Calculated properties

Task: estimate the LDA result for orthorhombic N2 Ni3 Si4 Sr2 Zn1 in C222 (remark: doubtful: it includes the strain energy of another functional's geometry).
Answer: SrNi₂Si₂N–SrZn₂Si₂N mixing energy (I4/mmm endmembers as reference) -7.754 meV atom⁻¹